DFT results

According to strained cells' stresses (r²SCAN+rVV10), AlI$_4$In in I4$_1$/a (temperature: 300, bands: hse06, carriers: holes, doping: 19) has a longitudinal modulus M passed to AMSET of 20 GPa.

At the HSE level, AgF$_6$InRb$_2$ in I4/m shows a formation energy of -2.48 eV/atom.